Simulation summary

Q: What does PBEsol on r2SCAN geometries give for Re migration by the vacancy mechanism in Mo3Al (Pm-3n) (on Mo's site, paired with a vacancy of Mo) (remark: not checked against measurements)?
A: The Eb(solute–vacancy), with Eb > 0 for attraction is 0.15 eV.

Task: estimate the DFT (r2SCAN) result for Hf diffusion via vacancies in dititanium nitride (P4_2/mnm, tetragonal) (on Ti's site, paired with a vacancy of Ti) (remark: not checked against measurements).
Answer: Eb(solute–vacancy), with Eb > 0 for attraction 0.17 eV

Q: What does PBEsol on r2SCAN geometries give for Co migration by the vacancy mechanism in TiSi2 (Cmcm) (on Ti's site, paired with a vacancy of Ti, axes a < c < b) (remark: not checked against measurements)?
A: The Eb(solute–vacancy), with Eb > 0 for attraction is 0.10 eV.

Task: estimate the RPBE on r2SCAN geometries result for In diffusion via vacancies in hafnium nitride (Fm-3m, cubic) (on Hf's site, paired with a vacancy of Hf) (remark: not checked against measurements).
Answer: Eb(solute–vacancy), with Eb > 0 for attraction 0.14 eV

Q: What does RPBE on r2SCAN geometries give for La diffusion via vacancies in niobium trialuminide (I4/mmm, tetragonal) (on Al's site, paired with a vacancy of Al) (remark: not checked against measurements)?
A: The Eb(solute–vacancy), with Eb > 0 for attraction is 1.13 eV.

Q: What does DFT (r2SCAN) give for Cd diffusion via vacancies in zirconium carbide (Fm-3m, cubic) (on C's site, paired with a vacancy of C) (remark: not checked against measurements)?
A: The Eb(solute–vacancy), with Eb > 0 for attraction is 0.13 eV.

Q: What does DFT (r2SCAN) give for Sn diffusion via vacancies in trimolybdenum silicide (Pm-3n, cubic) (on Mo's site, paired with a vacancy of Mo) (remark: not checked against measurements)?
A: The Eb(solute–vacancy), with Eb > 0 for attraction is 1.59 eV.

Q: What does PBEsol on r2SCAN geometries give for Y diffusion via vacancies in iridium oxide (P4_2/mnm, tetragonal) (on Ir's site, paired with a vacancy of Ir) (remark: not checked against measurements; a structure wasn't relaxed in its final electronic state)?
A: The Eb(solute–vacancy), with Eb > 0 for attraction is 0.37 eV.